Simulation summary

## the aqueous cleavage of the Si-O bond of Si(OSiH3)(OH)2-OH (a cluster model of SiO2) by HF, 3 further explicit waters, etchant at 1 mol/L, associative path
B3LYP-D4/C-PCM results
remark: this method missed its lab check
Gibbs energy rise at 25 °C (between the two points that set ωB97M-V's barrier): 63.4 kJ/mol

## the aqueous cleavage of the Si-C bond of SiF3-CH3 (a cluster model of a low-k organosilicate) by HF2⁻, 2 further explicit waters, etchant at 1 mol/L, associative path
B3LYP-D4/C-PCM results
remark: this method missed its lab check
Gibbs energy rise at 25 °C (between the two points that set ωB97M-V's barrier): 140.6 kJ/mol

## hydrolysis of the Ga–P bond in the GaP cluster model Ga(OH)2(H2O)-PH2 by H2O in aqueous solution, extra explicit H2O: 6, medium: pure water, reaction: hydrolysis
B3LYP-D4/C-PCM results
remark: this method missed its lab check; the metal has fewer neighbors than in many solids, so may react far more easily than its film; the metal may hold too few waters; ωB97M-V's barriers on metals are below measured ones
Gibbs energy rise at 25 °C (between the two points that set ωB97M-V's barrier): 56.9 kJ/mol

## HF-induced splitting of SiH2(OH)-Ge(SiH3)3 (SiGe model cluster) at its Si–Ge bond under aqueous conditions, plus 3 explicit H2O, etchant conc. 1 M, proceeding associatively
B3LYP-D4/C-PCM results
remark: this method missed its lab check; ωB97M-V's barriers for Ge and SiGe are far above those from measured etch rates
Gibbs energy rise at 25 °C (between the two points that set ωB97M-V's barrier): 66.8 kJ/mol

## aqueous-phase scission of the aluminum–oxygen bond in Al(OH)2(H2O)-OAl(OH)2(H2O) (a molecular model for Al2O3) by the OH⁻ ion, with 3 extra water molecules treated explicitly, 1 mol L⁻¹ etchant, via hydrolysis
B3LYP-D4/C-PCM results
remark: this method missed its lab check; the metal has fewer neighbors than in many solids, so may react far more easily than its film; the metal may hold too few waters; ωB97M-V's barriers on metals are below measured ones; forms with a further bridge, which can be much lower, were left out
Gibbs energy rise at 25 °C (between the two points that set ωB97M-V's barrier): 34.3 kJ/mol

## aqueous cleavage of the Ge-H bond of GeH(GeH3)2-H (a cluster model of germanium) by F⁻ with NH4⁺, adduct-free direct pathway, 1 M etchant as a preformed complex, 3 added explicit waters
B3LYP-D4/C-PCM results
remark: this method missed its lab check; ωB97M-V's barriers for Ge and SiGe are far above those from measured etch rates
Gibbs energy rise at 25 °C (between the two points that set ωB97M-V's barrier): 155.0 kJ/mol

## hydrolysis of the Si–O bond in the SiO2 cluster model Si(OSiH3)3-OH by H2O in aqueous solution, associative mechanism, in pure water, 3 extra water molecules treated explicitly
B3LYP-D4/C-PCM results
remark: this method missed its lab check
Gibbs energy rise at 25 °C (between the two points that set ωB97M-V's barrier): 87.6 kJ/mol

## Si(NH2)-NH + HF/H3O⁺ reaction (aq, Si–N cleavage, corner site of the Si4(NH)6 cage model of silicon nitride, other corners bearing H), adduct-free direct pathway, 1 M etchant as a preformed complex, 3 added explicit waters
B3LYP-D4/C-PCM results
remark: this method missed its lab check; ωB97M-V's Si-N barriers are far below those from measured etch rates
Gibbs energy rise at 25 °C (between the two points that set ωB97M-V's barrier): 25.3 kJ/mol

## Si-H bond oxidation by aqueous peracetic acid (Si cluster model Si(SiH3)F2-H), 1 M etchant, +3 explicit H2O, multi-step oxidation
B3LYP-D4/C-PCM results
remark: this method missed its lab check
Gibbs energy rise at 25 °C (between the two points that set ωB97M-V's barrier): 54.7 kJ/mol

## the aqueous cleavage of the B-N bond of B(OH)2-NHSiH3 (a cluster model of SiBN) by H3PO4, 3 further explicit waters, etchant at 1 mol/L, associative path
B3LYP-D4/C-PCM results
remark: this method missed its lab check
Gibbs energy rise at 25 °C (between the two points that set ωB97M-V's barrier): 48.7 kJ/mol

## hydrolysis of the Si–O bond in the SiO2 cluster model SiF3-OSiH3 by H2O in aqueous solution, associative mechanism, in pure water, 3 extra water molecules treated explicitly
B3LYP-D4/C-PCM results
remark: this method missed its lab check
Gibbs energy rise at 25 °C (between the two points that set ωB97M-V's barrier): 31.4 kJ/mol

## H3O⁺-assisted hydrolysis of NbO(OH)2–ONbO(OH)2 (a cluster mimicking Nb2O5) at the Nb–O bond in water, with 3 extra water molecules treated explicitly, 1 mol L⁻¹ etchant, via hydrolysis
B3LYP-D4/C-PCM results
remark: this method missed its lab check; rough, as its top isn't a saddle; the metal has fewer neighbors than in many solids, so may react far more easily than its film; the metal may hold too few waters; ωB97M-V's barriers on metals are below measured ones; forms with a further bridge, which can be much lower, were left out
Gibbs energy rise at 25 °C (between the two points that set ωB97M-V's barrier): 46.5 kJ/mol

## the aqueous cleavage of the Hf-N bond of Hf(OH)3-NH2 (a cluster model of the oxidised surface of a nitride of Hf) by HCl, 3 further explicit waters, etchant at 1 mol/L, its parts already together, a path on which the metal first binds the new group
B3LYP-D4/C-PCM results
remark: this method missed its lab check; the metal has fewer neighbors than in many solids, so may react far more easily than its film; the metal may hold too few waters; ωB97M-V's barriers on metals are below measured ones
Gibbs energy rise at 25 °C (between the two points that set ωB97M-V's barrier): 55.2 kJ/mol

## the aqueous oxidation of the Ga-As bond of Ga(OH)2(H2O)-AsH2 (a cluster model of GaAs) by HO2⁻, 3 further explicit waters, etchant at 1 mol/L, multistep oxidation
B3LYP-D4/C-PCM results
remark: this method missed its lab check; leaves out a competing branch in which the oxidant splits; B3LYP-D4 and ωB97M-V disagree, so the saddle may be misplaced; the metal has fewer neighbors than in many solids, so may react far more easily than its film; the metal may hold too few waters; ωB97M-V's barriers on metals are below measured ones
Gibbs energy rise at 25 °C (between the two points that set ωB97M-V's barrier): 70.6 kJ/mol

## aqueous cleavage of the Si-O bond of Si(CH3)2-O in the ring Si(CH3)2O(SiH2O)2 (a cluster model of a low-k organosilicate) by F⁻, plus 3 explicit H2O, etchant conc. 1 M, proceeding associatively
B3LYP-D4/C-PCM results
remark: this method missed its lab check
Gibbs energy rise at 25 °C (between the two points that set ωB97M-V's barrier): 78.8 kJ/mol

## aqueous-phase Ge–Ge cleavage reaction of Ge(GeH3)F2-GeH3 (a cluster model for Ge) with F⁻, plus 3 explicit H2O, etchant conc. 1 M, proceeding associatively
B3LYP-D4/C-PCM results
remark: this method missed its lab check; B3LYP-D4 and ωB97M-V disagree, so the saddle may be misplaced; ωB97M-V's barriers for Ge and SiGe are far above those from measured etch rates
Gibbs energy rise at 25 °C (between the two points that set ωB97M-V's barrier): 155.6 kJ/mol

## H3PO4-promoted Si–N hydrolysis of the silicon nitride model cluster Si(NH2)2F-NH2 in water, plus 3 explicit H2O, etchant conc. 1 M, proceeding associatively
B3LYP-D4/C-PCM results
remark: this method missed its lab check; ωB97M-V's Si-N barriers are far below those from measured etch rates
Gibbs energy rise at 25 °C (between the two points that set ωB97M-V's barrier): 98.1 kJ/mol

## GeH2(OH)-SiH3 + CH3C(O)OOH reaction in water (Ge-Si bond oxidation, cluster model of SiGe), 1 M etchant, +3 explicit H2O, multi-step oxidation
B3LYP-D4/C-PCM results
remark: this method missed its lab check; ωB97M-V's barriers for Ge and SiGe are far above those from measured etch rates
Gibbs energy rise at 25 °C (between the two points that set ωB97M-V's barrier): 63.7 kJ/mol

## Si-N cleavage reaction in the SiN_x wet etch by aqueous HF (model cluster Si(NH2)F2-N(SiH3)2), plus 3 explicit H2O, etchant conc. 1 M, proceeding associatively
B3LYP-D4/C-PCM results
remark: this method missed its lab check; ωB97M-V's Si-N barriers are far below those from measured etch rates
Gibbs energy rise at 25 °C (between the two points that set ωB97M-V's barrier): 41.8 kJ/mol

## aqueous cleavage of the B-O bond of B(OH)2-OSi(OH)3 (a cluster model of borosilicate glass) by water (helped by ethylenediamine), plus 3 explicit H2O, etchant conc. 1 M, proceeding associatively
B3LYP-D4/C-PCM results
remark: this method missed its lab check
Gibbs energy rise at 25 °C (between the two points that set ωB97M-V's barrier): 41.8 kJ/mol

## aqueous cleavage of the Ge-Si bond of Ge(OSiH3)2(SiH3)-SiH3 (a cluster model of SiGe under its native oxide) by water, in neat water with 3 additional explicit waters, direct route without adduct formation
B3LYP-D4/C-PCM results
remark: this method missed its lab check; ωB97M-V's barriers for Ge and SiGe are far above those from measured etch rates
Gibbs energy rise at 25 °C (between the two points that set ωB97M-V's barrier): 170.8 kJ/mol

## HF2⁻-mediated Si–Si scission of SiH2(OH)-Si(GeH3)3 (a cluster representing SiGe) in aqueous medium, plus 3 explicit H2O, etchant conc. 1 M, proceeding associatively
B3LYP-D4/C-PCM results
remark: this method missed its lab check
Gibbs energy rise at 25 °C (between the two points that set ωB97M-V's barrier): 66.9 kJ/mol

## the aqueous cleavage of the Si-N bond of Si(NH2)(OH)2-NH2 (a cluster model of silicon nitride) by HF with H3O⁺, 3 further explicit waters, etchant at 1 mol/L, its parts already together, associative path
B3LYP-D4/C-PCM results
remark: this method missed its lab check; ωB97M-V's Si-N barriers are far below those from measured etch rates
Gibbs energy rise at 25 °C (between the two points that set ωB97M-V's barrier): 39.8 kJ/mol

## wet-chemical Ge-Si bond oxidation in native-oxide-capped SiGe (cluster model Ge(OSiH3)(SiH3)2-SiH3) by aqueous HO2⁻, 1 M etchant, +3 explicit H2O, multi-step oxidation
B3LYP-D4/C-PCM results
remark: this method missed its lab check; ωB97M-V's barriers for Ge and SiGe are far above those from measured etch rates
Gibbs energy rise at 25 °C (between the two points that set ωB97M-V's barrier): 12.5 kJ/mol